First-principles data

| Compound | Symmetry | System | Functional | Work function Φ [eV] | experiment |
|---|---|---|---|---|---|
| Ti2Ge3Si | Pmma | (102) surface | r²SCAN | 4.81 | - |
| WC-type tungsten mononitride | - | (0001) facet | r²SCAN | 5.97 | WN (phase not stated): work function = 5 eV |